Cu solute at the Rh(111)∥BLG coincidence-lattice interface, one solute in every 0.81 nm², 13:16 surface cells coincident, 13.9° twist, graphene lattice strained by -1.6% and -1.6% | RPBE+D4 (remark: the same calculation in r2SCAN missed its lab check; an idealized interface, with no sites tried inside the graphene; its dispersion energy is unsure; its electronic state is unsure) | Rice-Wang change in cleavage work per impurity atom (negative when embrittling), impurity left on the Rh side of the cleaved interface: -0.03 eV